Calculated properties

When Ca2CdCl6 (space group No. 12) is calculated with r2SCAN+rVV10, the mean Ca Bader volume is 13.1 Å³, the mean Cd Bader volume is 16.2 Å³ and the mean Cl Bader volume is 32.6 Å³. We ran r2SCAN meta-GGA on TiCoCuIn (space group No. 216) and found that its mean Ti Bader volume is 10.7 Å³, its mean Co Bader volume is 15.5 Å³, its mean Cu Bader volume is 14.8 Å³ and its mean In Bader volume is 17.4 Å³. When Ca4GeAs (space group No. 123) is calculated with r2SCAN meta-GGA, the mean Ca Bader volume is 16.9 Å³, the mean Ge Bader volume is 57.8 Å³ and the mean As Bader volume is 51.2 Å³. When Rb2KNp2O7 (space group No. 2) is calculated with r2SCAN+U, the mean Rb Bader volume is 25.9 Å³, the mean K Bader volume is 18.2 Å³, the mean Np Bader volume is 14.6 Å³ and the mean O Bader volume is 15.7 Å³. When Ti2Pt3Cu3 (space group No. 155) is calculated with r2SCAN meta-GGA, the mean Ti Bader volume is 9.4 Å³, the mean Pt Bader volume is 19.6 Å³ and the mean Cu Bader volume is 12.3 Å³. When YNi2Al5 (space group Immm) is calculated with r2SCAN meta-GGA, the mean Y Bader volume is 16.4 Å³, the mean Ni Bader volume is 29.4 Å³ and the mean Al Bader volume is 10.8 Å³. When ZrAuAl (space group No. 186) is calculated with r2SCAN meta-GGA, the mean Zr Bader volume is 14.9 Å³, the mean Au Bader volume is 31.4 Å³ and the mean Al Bader volume is 9.9 Å³. When ZrFe4Ni (space group No. 216) is calculated with r2SCAN meta-GGA, the mean Zr Bader volume is 13.3 Å³, the mean Fe Bader volume is 13.0 Å³ and the mean Ni Bader volume is 14.5 Å³. When PaCu2Sn (space group P63/mmc) is calculated with r2SCAN meta-GGA, the mean Pa Bader volume is 21.4 Å³, the mean Cu Bader volume is 15.2 Å³ and the mean Sn Bader volume is 23.4 Å³. We ran r2SCAN meta-GGA on SrCaRu2Si2 (space group No. 99) and found that its mean Sr Bader volume is 21.5 Å³, its mean Ca Bader volume is 16.2 Å³, its mean Ru Bader volume is 20.7 Å³ and its mean Si Bader volume is 24.9 Å³. We ran r2SCAN meta-GGA on YHf3Ru4 (space group No. 166) and found that its mean Y Bader volume is 13.1 Å³, its mean Hf Bader volume is 13.3 Å³ and its mean Ru Bader volume is 21.7 Å³. We ran r2SCAN+rVV10 on Tl3InBr4 (space group No. 139) and found that its mean Tl Bader volume is 32.8 Å³, its mean In Bader volume is 31.9 Å³ and its mean Br Bader volume is 39.0 Å³. We ran r2SCAN+rVV10 on SrCa2ZnSe4 (space group No. 63) and found that its mean Sr Bader volume is 20.2 Å³, its mean Ca Bader volume is 13.6 Å³, its mean Zn Bader volume is 13.9 Å³ and its mean Se Bader volume is 36.5 Å³. When BaY2Mg3 (space group P4/mmm) is calculated with r2SCAN meta-GGA, the mean Ba Bader volume is 34.6 Å³, the mean Y Bader volume is 25.0 Å³ and the mean Mg Bader volume is 35.1 Å³. When BaYb2Si3O10 (space group No. 11) is calculated with r2SCAN meta-GGA, the mean Ba Bader volume is 24.7 Å³, the mean Yb Bader volume is 12.5 Å³, the mean Si Bader volume is 2.8 Å³ and the mean O Bader volume is 15.4 Å³. We ran r2SCAN meta-GGA on V6AlP (space group Pm-3) and found that its mean V Bader volume is 11.9 Å³, its mean Al Bader volume is 14.0 Å³ and its mean P Bader volume is 17.7 Å³. We ran r2SCAN+U on SrMg14FeO16 (space group No. 47) and found that its mean Sr Bader volume is 12.9 Å³, its mean Mg Bader volume is 4.7 Å³, its mean Fe Bader volume is 9.0 Å³ and its mean O Bader volume is 14.5 Å³. We ran r2SCAN meta-GGA on Cr2As3 (space group No. 12) and found that its mean Cr Bader volume is 10.9 Å³ and its mean As Bader volume is 21.5 Å³. When Mn6Ga5 (space group No. 12) is calculated with r2SCAN meta-GGA, the mean Mn Bader volume is 13.1 Å³ and the mean Ga Bader volume is 16.9 Å³. We ran r2SCAN+rVV10 on samarium ditelluride (space group No. 129) and found that its mean Sm Bader volume is 19.5 Å³ and its mean Te Bader volume is 35.0 Å³. We ran r2SCAN+U on Li5Mn3O8 (space group P1) and found that its mean Li Bader volume is 2.9 Å³, its mean Mn Bader volume is 6.9 Å³ and its mean O Bader volume is 12.6 Å³. When La6Cu6O17 (space group No. 149) is calculated with r2SCAN meta-GGA, the mean La Bader volume is 18.4 Å³, the mean Cu Bader volume is 11.4 Å³ and the mean O Bader volume is 13.3 Å³. When Bi2SbSe3 (space group No. 164) is calculated with r2SCAN+rVV10, the mean Bi Bader volume is 24.4 Å³, the mean Sb Bader volume is 33.0 Å³ and the mean Se Bader volume is 31.8 Å³. When Sr6BiAs2I3 (space group No. 12) is calculated with r2SCAN+rVV10, the mean Sr Bader volume is 21.5 Å³, the mean Bi Bader volume is 57.8 Å³, the mean As Bader volume is 47.5 Å³ and the mean I Bader volume is 54.3 Å³.